## a-SiO$_2$ (4.1 OH/nm²), reaction [C2H5O]* + MoOCl4 → Cl* + [C2H5O]MoOCl3 at a full inhibitor layer of ethanol (bound by EtOH + OH* → C2H5O* + H2O; 3.4 per nm²), less one molecule per cell,, 1.45 nm² cell
ωB97M-V//r²SCAN+rVV10 results
remark: not checked against measurements; one patch of a glass that a learned potential made; the slab has a lower form
transition-state energy relative to the separated reactants: 0.33 eV
reaction barrier from the adsorbed state: 1.39 eV
reaction energy with the products still adsorbed, referenced to the separated reactants: -0.53 eV
reaction energy including product desorption, relative to the separated reactants: 0.08 eV

## bare W(110), reaction [C2H5S]* + Hf(NMe2)4 → NMe2* + [C2H5S]Hf(NMe2)3 (Hf(NMe2)4 = tetrakis(dimethylamido)hafnium) at a full inhibitor layer of diethyl sulfide (bound by Et2S → C2H5S* + C2H5*; 2.7 per nm²), 1.48 nm² cell
r²SCAN+rVV10 results
remark: not checked against measurements; from a constrained structure, not a true saddle; the constraint may raise the top
transition-state energy relative to the separated reactants: 1.48 eV
reaction barrier from the adsorbed state: 2.25 eV

## clean Ru(0001), reaction RuO4 → RuO4* (between the inhibitors) at a full inhibitor layer of ethanethiol (bound by EtSH → C2H5S* + ½ H2; 6.3 per nm²), 1.57 nm² cell
rev-vdW-DF2//r²SCAN+rVV10 results
remark: not checked against measurements; the inhibitors move aside, over an unknown barrier; the top may be a constrained point on the way into the layer
transition-state energy relative to the separated reactants: 0.03 eV

## amorphous Si3N4 with 4.3 NH2 and 4.3 NH per nm², reaction N-H* + SiH(NMe2)3 → N-SiH(NMe2)2* + HNMe2 (SiH(NMe2)3 = tris(dimethylamino)silane), 1.16 nm² cell
HSE06-D3(BJ)//r²SCAN+rVV10 results
remark: r2SCAN+rVV10 missed its lab check on barriers; its edge-sharing tetrahedra may be unusually reactive; one patch of a glass that a learned potential made; the slab has a lower form
transition-state energy relative to the separated reactants: 0.40 eV

## a-Al$_2$O$_3$ (7.2 OH/nm²), reaction WCl5 → WCl4* + Cl*, 1.11 nm² cell
HSE06-D3(BJ)//r²SCAN+rVV10 results
remark: r2SCAN+rVV10 missed its lab check on barriers; a higher saddle may lie on the way; an unconfirmed saddle; one patch of a glass that a learned potential made; other bonds change too; the slab has a lower form
transition-state energy relative to the separated reactants: -2.03 eV

## a-HfO$_2$ (6.7 OH/nm²), reaction O-H* + Hf(MeCp)2Me2 → O-Hf(MeCp)Me2* + MeCpH (Hf(MeCp)2Me2 = dimethylbis(methylcyclopentadienyl)hafnium) at a full inhibitor layer of bis(dimethylamino)dimethylsilane (bound by SiMe2(NMe2)2 + H* → SiC4H12N* + C2H7N; 1.7 per nm²), less one molecule per cell,, 1.19 nm² cell
rev-vdW-DF2//r²SCAN+rVV10 results
remark: not checked against measurements; an unconfirmed saddle; one patch of a glass that a learned potential made
transition-state energy relative to the separated reactants: 1.14 eV
reaction barrier from the adsorbed state: 2.30 eV
E$_{TS}$(inhibited) − E$_{TS}$(uninhibited), each at its best site: 1.01 eV